DFT results

Task: estimate the r2SCAN+rVV10 + harmonic transition-state theory on rescaled rev-vdW-DF2 geometries and vibrations result for inward migration of Cl at the TaSi2(10-12) surface with Si termination (Cl at 1.0 at./nm², from its strongest binding site on the surface to its strongest within 2.15 Å below it) (remark: not checked against measurements; a host atom moved far off its site; the saddle leads to a state with a displaced host atom).
Answer: log10 of the rate constant in s⁻¹ (200 °C) -65.4, log10 of the rate constant in s⁻¹ (300 °C) -51.8 and log10 of the rate constant in s⁻¹ (400 °C) -42.2